Crystal & Space group & System & Method & Remark & Change in work of separation per H solute atom vs. the undoped crystal, without surface relaxation [eV] & Ideal cleavage strength (rigid separation, estimated at the opening where the r2SCAN stress peaks) [GPa] & Relative change in cohesive strength vs. the pure crystal (estimated at the r2SCAN peak-stress separation) [%] \\
\hline
iridium (Ir) & No. 225 & cleavage fracture along a (111) sheet of H_i defects, 5.21 H per nm² or 1 per 3 primitive cells of the plane, neutral cell, cut between atomic planes 2.22 Å apart & PBEsol on rescaled r2SCAN geometries & not checked against measurements & -1.35 & 36.8 & -18.3 \\
copper (Cu) & No. 225 & cleavage fracture along a (111) sheet of H_i defects, 2.01 H per nm² or 1 per 9 primitive cells of the plane, neutral cell, cut between atomic planes 2.06 Å apart & RPBE on rescaled r2SCAN geometries & not checked against measurements & -0.52 & 16.7 & -3.6 \\